Calculated properties

At the r2SCAN level, Ba2SrTiAl2O9 (P-3m1) shows a ΔE_mix vs. P-3m1 Sr3TiAl2O9 and P-3m1 Ba3TiAl2O9 of 6.297 meV/atom. At the WC level, BaSr2TiAl2O9 (P-3m1) (remark: doubtful: it includes the strain energy of another functional's geometry) shows a ΔE_mix vs. P-3m1 Sr3TiAl2O9 and P-3m1 Ba3TiAl2O9 of 7.204 meV/atom.